When the (11-20) surface of trigonal Zr4CSb2As [#164] (3.6 Å film) is calculated with GGA-PBEsol, the surface energy is 1.27 J/m2.

When the (010) surface of monoclinic GaAlB2P4 [#8] (5.2 Å film) is calculated with HSE06, the calculated smallest direct gap is 0.416 eV.